formula & symmetry & case & functional & remark & min. O–1NN distance [angstrom] \\
\hline
WReO6 & P4/mmm & +3% uniaxial strain along [001] & DFT-PBEsol & doubtful & 1.875 \\